Relaxed structures from a DFT study of Ni on Ga's site at the P core of the 90° Shockley partial in GaP (F-43m)

They can include metastable forms and reference structures, such as a clean host or a free molecule. Learned potentials proposed many of the starting structures, and made any amorphous part.

The defect in the dipole's cell (Ga287NiP288, charge -2, net moment 1 μB), relaxed in r2SCAN:
576
Lattice="18.8726 -18.9398 0.0166 21.1277 18.9398 -0.0294 0 0 15.4207" pbc="T T T"
Ga 21.842 -15.379 0.011
P 15.072 -13.011 0.011
P 21.749 -13.015 0.007
Ga 17.3 -12.222 0.01
P 10.56 -9.856 0.019
P 17.276 -9.854 0.008
Ga 19.506 -9.07 0.006
P 19.544 -6.706 0.006
P 26.161 -6.718 0.002
Ga 8.264 -5.875 0.015
Ga 21.774 -5.914 0.004
Ga 28.378 -5.945 0.022
P 21.896 -3.551 0.001
P 28.44 -3.592 0.026
P 34.817 -3.636 -0.003
P 8.173 -3.514 0.012
Ga 3.65 -2.755 0.013
Ga 17.499 -2.753 0.001
Ga 24.129 -2.753 0
P 17.838 -0.404 0.001
Ga 1.043 0.398 0.016
Ga 7.59 0.392 0.048
P 34.075 2.724 0.013
P 20.346 2.759 -0.002
P 13.817 2.888 -0.008
Ga 16.01 3.61 0.001
Ga 22.595 3.553 0
Ga 36.291 3.56 -0.014
P 29.445 5.839 0.039
P 22.693 5.918 0
P 16.077 5.953 0.007
Ga 18.284 6.723 0
Ga 24.939 6.692 0.008
Ga 31.676 6.685 0.007
P 11.668 9.053 -0.009
P 18.297 9.076 0.004
P 24.961 9.064 -0.001
Ga 13.874 9.827 0.029
Ga 20.507 9.867 -0.005
Ga 27.198 9.86 0.011
P 20.462 12.229 -0.009
P 27.165 12.233 -0.007
Ga 16.037 12.959 -0.005
Ga 22.677 13.019 -0.012
P 22.562 15.38 -0.022
Ga 18.106 16.156 -0.021
P 3.293 -0.4 0.067
P 13.842 12.171 0.073
Ga 30.644 -2.791 0.231
Ga 13.392 0.589 0.233
Ga 29.486 3.422 0.158
P 31.12 -0.497 0.814
Ga 11.166 0.586 1.292
P 33.266 -0.575 1.624
P 11.772 -3.425 1.788
P 10.556 2.832 1.824
P 16.317 -16.169 1.933
Ga 18.531 -15.373 1.938
P 18.426 -13.013 1.935
P 25.042 -12.981 1.913
Ga 13.908 -12.249 1.939
Ga 20.642 -12.226 1.934
P 13.913 -9.859 1.933
P 20.611 -9.866 1.931
P 27.219 -9.858 1.916
Ga 16.154 -9.065 1.937
Ga 22.825 -9.071 1.931
Ga 29.439 -9.127 1.93
P 29.427 -6.798 1.938
P 16.197 -6.692 1.941
P 22.854 -6.717 1.93
P 9.45 -6.628 1.938
Ga 18.444 -5.911 1.935
Ga 25.071 -5.938 1.927
Ga 11.709 -5.812 1.873
P 25.159 -3.589 1.922
P 4.821 -3.529 1.948
P 18.572 -3.547 1.939
Ga 33.71 -2.884 1.924
Ga 27.36 -2.785 1.935
Ga 14.125 -2.694 1.904
Ga 20.823 -2.748 1.927
P 27.849 -0.498 1.895
P 21.149 -0.396 1.909
Ga 23.423 0.394 1.862
Ga 37.736 0.409 1.895
P 4.071 2.764 1.921
P 17.049 2.762 1.928
P 23.716 2.751 1.913
Ga 32.771 3.43 1.935
Ga 26.015 3.497 1.924
Ga 6.241 3.612 1.889
Ga 19.266 3.554 1.928
Ga 12.719 3.673 1.898
P 32.804 5.846 1.918
P 19.367 5.917 1.928
P 26.069 5.883 1.926
P 12.766 6 1.925
Ga 8.37 6.745 1.874
Ga 14.981 6.723 1.934
Ga 21.59 6.711 1.927
P 21.617 9.077 1.925
P 28.339 9.061 1.937
Ga 17.186 9.851 1.932
Ga 23.845 9.868 1.925
P 17.142 12.203 1.931
P 23.811 12.237 1.919
Ga 19.339 13.007 1.919
Ga 26.04 13.044 1.923
P 19.224 15.365 1.906
Ga 21.415 16.17 1.903
P 21.095 18.531 1.904
Ga 9.441 -9.028 1.951
Ga 31.612 -6.011 2.038
Ga 7.054 -2.683 1.979
P 14.641 -0.38 1.977
Ga 4.443 0.407 1.978
Ga 16.84 0.397 1.953
Ga 28.331 6.66 1.965
P 14.983 9.065 1.95
P 6.731 -0.327 2.099
P 30.554 2.495 2.067
P 31.551 -3.681 2.173
Ni 29.866 0.328 2.397
P 11.318 -0.347 3.521
Ga 26.655 0.338 3.712
Ga 34.245 0.381 3.681
Ga 26.119 -9.104 3.848
P 12.813 -6.629 3.834
P 28.325 -3.75 3.847
Ga 24.123 -2.766 3.843
Ga 10.756 -2.64 3.768
P 24.412 -0.417 3.817
P 36.57 -0.408 3.759
Ga 1.062 0.402 3.839
P 34.042 2.74 3.825
P 13.748 2.767 3.814
P 7.283 2.889 3.837
Ga 15.957 3.547 3.85
Ga 22.609 3.548 3.841
Ga 36.279 3.544 3.823
Ga 9.481 3.659 3.769
P 22.706 5.919 3.848
P 9.469 5.997 3.795
Ga 24.952 6.702 3.847
Ga 31.674 6.67 3.846
Ga 11.674 6.75 3.85
P 24.982 9.083 3.848
P 20.453 12.217 3.846
P 27.22 12.289 3.845
Ga 22.667 13.01 3.843
P 22.547 15.37 3.832
Ga 18.103 16.18 3.821
P 19.646 -16.175 3.863
Ga 21.851 -15.378 3.867
P 15.066 -13.025 3.86
P 21.745 -13.021 3.861
Ga 17.296 -12.232 3.861
Ga 23.949 -12.227 3.855
P 10.56 -9.865 3.872
P 17.277 -9.864 3.86
P 23.91 -9.876 3.856
Ga 19.506 -9.077 3.859
Ga 12.791 -9.025 3.852
P 26.121 -6.768 3.855
P 19.547 -6.714 3.858
Ga 28.339 -6.059 3.864
Ga 15.08 -5.871 3.866
Ga 21.773 -5.917 3.855
Ga 8.336 -5.77 3.872
P 21.893 -3.558 3.853
P 34.819 -3.606 3.864
P 15.18 -3.5 3.874
P 8.356 -3.356 3.874
Ga 3.628 -2.764 3.864
Ga 17.474 -2.737 3.865
P 3.293 -0.405 3.861
P 17.833 -0.39 3.915
Ga 13.53 0.389 3.887
Ga 20.092 0.401 3.866
P 27.11 2.686 3.865
P 20.359 2.759 3.851
Ga 29.465 3.394 3.925
P 29.438 5.826 3.906
P 16.048 5.909 3.859
Ga 18.262 6.695 3.854
P 11.664 9.083 3.856
P 18.285 9.054 3.855
Ga 13.881 9.822 3.883
Ga 20.496 9.855 3.852
Ga 27.224 9.896 3.856
P 13.856 12.156 3.919
Ga 16.035 12.979 3.86
Ga 30.413 -2.803 4.091
Ga 7.727 0.582 4.098
P 29.848 -0.499 4.521
Ga 9.947 0.578 5.162
P 27.811 -0.604 5.53
P 33.401 -0.457 5.685
Ga 37.71 0.399 5.692
P 10.524 2.824 5.679
Ga 12.727 3.579 5.748
Ga 8.374 6.736 5.738
P 21.107 18.541 5.732
P 16.297 -16.177 5.782
Ga 18.52 -15.383 5.789
P 18.418 -13.02 5.791
P 25.041 -12.98 5.795
Ga 13.939 -12.219 5.786
Ga 20.637 -12.232 5.79
P 20.606 -9.871 5.789
P 27.222 -9.86 5.776
P 13.925 -9.841 5.777
Ga 16.165 -9.06 5.785
Ga 22.82 -9.077 5.782
Ga 29.436 -9.109 5.802
Ga 9.441 -9.032 5.797
P 29.428 -6.776 5.809
P 16.207 -6.694 5.781
P 22.846 -6.723 5.785
P 9.448 -6.634 5.797
Ga 25.063 -5.957 5.782
Ga 18.451 -5.913 5.784
Ga 11.705 -5.816 5.78
P 4.798 -3.555 5.784
P 18.582 -3.553 5.781
P 25.136 -3.609 5.783
P 11.759 -3.424 5.778
Ga 27.347 -2.896 5.762
Ga 20.831 -2.753 5.78
Ga 33.711 -2.815 5.781
Ga 7.016 -2.697 5.782
Ga 14.083 -2.675 5.823
P 21.164 -0.402 5.787
Ga 4.288 0.398 5.819
Ga 16.687 0.405 5.834
Ga 23.404 0.406 5.759
P 4.065 2.767 5.782
P 17.029 2.759 5.783
P 23.7 2.761 5.776
Ga 19.26 3.544 5.775
Ga 25.98 3.529 5.754
Ga 32.911 3.526 5.794
Ga 6.244 3.612 5.787
P 12.755 5.934 5.763
P 19.362 5.91 5.78
P 26.057 5.904 5.782
P 32.841 5.904 5.776
Ga 14.964 6.701 5.788
Ga 21.589 6.702 5.774
Ga 28.314 6.68 5.801
P 14.977 9.049 5.806
P 21.614 9.068 5.777
P 28.334 9.072 5.789
Ga 17.184 9.836 5.781
Ga 23.842 9.856 5.774
P 17.147 12.188 5.776
P 23.802 12.222 5.768
Ga 19.338 13.01 5.77
Ga 26.029 13.025 5.767
P 19.222 15.373 5.752
Ga 21.417 16.177 5.757
Ga 31.626 -6.01 5.857
P 31.578 -3.673 5.925
P 6.478 -0.382 5.855
P 14.39 -0.323 5.943
P 30.69 2.687 5.92
Ga 31.218 0.357 6.194
P 9.794 -0.371 7.371
Ga 10.4 -2.665 7.616
P 24.548 -0.407 7.639
Ga 26.87 0.367 7.559
Ga 34.515 0.369 7.563
Ga 9.496 3.629 7.623
P 19.639 -16.176 7.719
Ga 21.843 -15.378 7.721
P 15.07 -13.013 7.719
P 21.749 -13.015 7.718
Ga 17.301 -12.223 7.72
Ga 23.945 -12.189 7.711
P 10.559 -9.859 7.729
P 17.276 -9.855 7.718
P 23.922 -9.84 7.711
Ga 12.799 -9.051 7.709
Ga 19.506 -9.07 7.716
Ga 26.139 -9.068 7.703
P 12.84 -6.671 7.688
P 19.545 -6.706 7.717
P 26.16 -6.717 7.712
Ga 28.378 -5.954 7.732
Ga 8.264 -5.876 7.725
Ga 15.1 -5.899 7.711
Ga 21.775 -5.913 7.713
P 28.438 -3.595 7.728
P 34.82 -3.642 7.695
P 8.173 -3.514 7.723
P 15.228 -3.538 7.707
P 21.898 -3.549 7.713
Ga 3.65 -2.755 7.722
Ga 17.499 -2.753 7.711
Ga 24.133 -2.752 7.702
P 17.84 -0.404 7.712
P 36.729 -0.42 7.657
Ga 1.043 0.397 7.722
Ga 20.075 0.402 7.695
P 27.121 2.723 7.676
P 34.077 2.714 7.711
P 7.335 2.777 7.693
P 20.347 2.759 7.707
P 13.818 2.889 7.702
Ga 16.011 3.61 7.711
Ga 22.595 3.554 7.7
Ga 36.297 3.559 7.697
P 22.693 5.918 7.708
P 29.435 5.859 7.74
P 9.465 5.97 7.66
P 16.077 5.954 7.716
Ga 11.676 6.716 7.688
Ga 18.284 6.723 7.709
Ga 24.938 6.693 7.709
Ga 31.678 6.681 7.705
P 11.669 9.052 7.699
P 18.297 9.076 7.711
P 24.961 9.064 7.708
Ga 13.875 9.825 7.733
Ga 20.507 9.867 7.704
Ga 27.197 9.859 7.716
P 20.461 12.228 7.699
P 27.165 12.232 7.702
Ga 16.041 12.953 7.701
Ga 22.676 13.018 7.697
P 22.561 15.38 7.686
Ga 18.11 16.153 7.685
P 3.293 -0.4 7.776
Ga 7.59 0.392 7.758
Ga 29.43 3.462 7.783
P 13.843 12.171 7.771
Ga 30.66 -2.88 7.929
Ga 13.392 0.589 7.943
P 31.264 -0.594 8.459
Ga 11.166 0.586 9.002
P 33.33 -0.598 9.36
P 11.771 -3.425 9.498
P 10.556 2.832 9.534
P 16.321 -16.17 9.643
Ga 18.536 -15.372 9.648
P 18.427 -13.012 9.645
P 25.042 -12.982 9.623
Ga 13.909 -12.256 9.649
Ga 20.644 -12.224 9.644
P 13.908 -9.866 9.643
P 20.613 -9.863 9.642
P 27.219 -9.86 9.626
Ga 16.152 -9.069 9.647
Ga 22.828 -9.067 9.641
Ga 29.441 -9.136 9.64
P 29.431 -6.805 9.647
P 22.859 -6.71 9.64
P 9.449 -6.629 9.648
Ga 18.443 -5.912 9.646
Ga 25.077 -5.933 9.638
Ga 11.709 -5.813 9.584
P 25.17 -3.574 9.633
Ga 33.745 -2.919 9.643
Ga 27.389 -2.819 9.65
Ga 14.125 -2.694 9.614
Ga 20.823 -2.748 9.637
P 27.706 -0.461 9.579
P 21.149 -0.395 9.621
Ga 23.419 0.401 9.57
Ga 37.745 0.409 9.601
P 4.072 2.763 9.63
P 17.05 2.763 9.638
P 23.709 2.756 9.624
Ga 32.833 3.424 9.642
Ga 25.998 3.511 9.629
Ga 6.241 3.611 9.599
Ga 19.268 3.555 9.638
Ga 12.72 3.672 9.608
P 32.793 5.835 9.629
P 19.367 5.918 9.638
P 26.063 5.89 9.636
P 12.767 5.999 9.635
Ga 8.37 6.742 9.584
Ga 14.982 6.723 9.643
Ga 21.591 6.711 9.637
P 21.616 9.077 9.635
P 28.337 9.064 9.647
Ga 17.187 9.849 9.641
Ga 23.845 9.867 9.635
P 17.144 12.201 9.639
P 23.81 12.235 9.629
Ga 19.341 13.004 9.628
Ga 26.04 13.042 9.633
P 19.226 15.362 9.614
Ga 21.418 16.168 9.612
P 21.101 18.529 9.613
Ga 9.441 -9.029 9.661
P 16.195 -6.695 9.651
Ga 31.627 -6.047 9.749
P 4.821 -3.53 9.657
P 18.572 -3.547 9.65
Ga 7.053 -2.683 9.689
P 14.641 -0.38 9.688
Ga 4.443 0.406 9.688
Ga 16.84 0.398 9.663
Ga 28.32 6.668 9.673
P 14.983 9.065 9.658
P 6.731 -0.328 9.808
P 30.49 2.651 9.775
P 31.582 -3.714 9.881
Ga 29.866 0.351 10.095
P 11.318 -0.347 11.231
Ga 34.292 0.38 11.43
P 12.813 -6.63 11.544
Ga 10.755 -2.64 11.478
P 24.401 -0.409 11.537
P 36.596 -0.413 11.472
Ga 26.618 0.374 11.471
P 34.05 2.734 11.548
P 13.748 2.767 11.524
P 7.283 2.888 11.547
Ga 36.292 3.547 11.535
Ga 9.48 3.658 11.479
P 9.469 5.996 11.505
P 22.547 15.369 11.543
Ga 18.115 16.171 11.536
P 19.648 -16.175 11.574
Ga 21.853 -15.378 11.577
P 15.067 -13.025 11.572
P 21.746 -13.021 11.572
Ga 17.299 -12.231 11.572
Ga 23.95 -12.228 11.565
P 10.559 -9.866 11.583
P 17.277 -9.864 11.57
P 23.91 -9.876 11.567
Ga 19.508 -9.075 11.569
Ga 26.118 -9.108 11.559
Ga 12.791 -9.026 11.564
P 26.119 -6.771 11.566
P 19.548 -6.712 11.568
Ga 28.34 -6.082 11.575
Ga 15.08 -5.872 11.576
Ga 21.775 -5.915 11.566
Ga 8.336 -5.771 11.582
P 28.33 -3.765 11.566
P 21.896 -3.555 11.562
P 34.834 -3.62 11.588
P 15.179 -3.501 11.584
P 8.355 -3.356 11.584
Ga 3.628 -2.765 11.574
Ga 24.126 -2.766 11.56
Ga 17.472 -2.737 11.575
P 3.294 -0.406 11.572
P 17.832 -0.389 11.625
Ga 1.065 0.402 11.55
Ga 13.53 0.389 11.597
Ga 20.092 0.402 11.579
P 27.087 2.71 11.587
P 20.36 2.76 11.563
Ga 15.957 3.548 11.56
Ga 22.609 3.55 11.56
P 16.048 5.91 11.57
P 22.705 5.92 11.561
P 29.43 5.855 11.628
Ga 11.674 6.747 11.56
Ga 18.262 6.695 11.565
Ga 24.951 6.701 11.567
Ga 31.68 6.672 11.568
P 11.666 9.08 11.568
P 18.285 9.054 11.566
P 24.981 9.082 11.561
Ga 13.885 9.812 11.596
Ga 20.496 9.854 11.563
Ga 27.222 9.895 11.57
P 13.864 12.145 11.639
P 20.453 12.216 11.557
P 27.219 12.288 11.556
Ga 16.044 12.966 11.575
Ga 22.667 13.009 11.553
Ga 29.419 3.459 11.707
Ga 30.448 -2.914 11.817
Ga 7.726 0.581 11.809
P 29.887 -0.61 12.362
Ga 9.947 0.578 12.872
P 27.816 -0.604 13.24
P 33.413 -0.465 13.398
Ga 37.719 0.4 13.414
P 10.524 2.824 13.39
Ga 8.374 6.735 13.448
P 21.113 18.54 13.445
P 16.3 -16.176 13.495
Ga 18.522 -15.382 13.499
P 18.419 -13.019 13.502
P 25.041 -12.981 13.506
Ga 13.941 -12.218 13.501
Ga 20.638 -12.232 13.5
P 20.606 -9.87 13.499
P 27.222 -9.861 13.486
P 13.925 -9.841 13.489
Ga 16.165 -9.06 13.496
Ga 22.821 -9.076 13.493
Ga 29.437 -9.113 13.513
Ga 9.44 -9.032 13.511
P 29.43 -6.78 13.523
P 16.207 -6.694 13.491
P 22.847 -6.722 13.495
P 9.448 -6.633 13.507
Ga 25.065 -5.957 13.496
Ga 18.452 -5.913 13.495
Ga 11.705 -5.816 13.49
P 4.797 -3.555 13.494
P 18.581 -3.552 13.49
P 25.137 -3.607 13.496
P 11.758 -3.423 13.488
Ga 27.353 -2.911 13.486
Ga 20.83 -2.752 13.492
Ga 33.717 -2.823 13.499
Ga 7.016 -2.697 13.493
Ga 14.083 -2.674 13.533
P 21.163 -0.402 13.499
Ga 4.288 0.397 13.531
Ga 16.686 0.406 13.544
Ga 23.403 0.408 13.493
P 4.065 2.767 13.493
P 17.029 2.759 13.493
P 23.7 2.761 13.496
Ga 19.26 3.545 13.488
Ga 25.981 3.525 13.512
Ga 32.914 3.529 13.519
Ga 6.244 3.611 13.497
Ga 12.727 3.578 13.459
P 12.754 5.934 13.474
P 19.362 5.911 13.491
P 26.057 5.901 13.502
P 32.841 5.906 13.493
Ga 14.965 6.699 13.5
Ga 21.588 6.702 13.489
Ga 28.313 6.682 13.544
P 14.977 9.047 13.521
P 21.614 9.068 13.488
P 28.333 9.074 13.504
Ga 17.184 9.834 13.495
Ga 23.842 9.856 13.488
P 17.149 12.185 13.495
P 23.802 12.222 13.48
Ga 19.34 13.009 13.483
Ga 26.029 13.025 13.478
P 19.225 15.372 13.47
Ga 21.42 16.176 13.47
Ga 31.631 -6.022 13.579
P 6.477 -0.382 13.566
P 30.688 2.691 13.637
P 31.59 -3.688 13.676
P 14.389 -0.322 13.653
Ga 31.273 0.383 13.997
P 9.794 -0.371 15.082
Ga 10.4 -2.664 15.326
Ga 34.506 0.375 15.291
Ga 9.496 3.629 15.334
P 19.638 -16.176 15.43
Ga 23.945 -12.189 15.421
P 23.922 -9.84 15.421
Ga 26.139 -9.067 15.413
Ga 12.8 -9.049 15.421
P 12.841 -6.669 15.398
Ga 15.1 -5.898 15.421
P 15.228 -3.537 15.416
P 24.562 -0.415 15.354
P 36.723 -0.417 15.37
Ga 26.909 0.341 15.38
Ga 20.073 0.402 15.408
P 27.151 2.705 15.404
P 7.335 2.777 15.404
P 9.464 5.97 15.37
Ga 11.675 6.717 15.4
